Crystal & Theory & D$_{calc}$ [g/cm^3] & ΔE vs. competing phases [meV atom⁻¹] & Cohesive energy per atom [eV atom⁻¹] \\
\hline
vacancy-ordered double perovskite rubidium hexabromostannate & r²SCAN+rVV10 & 4.29 & -103 & 2.94 \\